First-principles data

DFT (PBEsol) predicts that PdTa5 (space group P4/mmm) has a mean density of states in a window of roughly ±0.2 eV centred on EF of 0.965 states/eV per atom, a G_Hill of 60.10 GPa, an isotropic Young's modulus in the Voigt–Reuss–Hill (VRH) scheme of 164.8 GPa, a C11 of 276.5 GPa, a C12 of 206.2 GPa and a C13 of 170.4 GPa.

HISS gives Sn8AgIn (space group C222) a mean density of states in a window of roughly ±0.2 eV centred on EF of 0.408 states/eV per atom.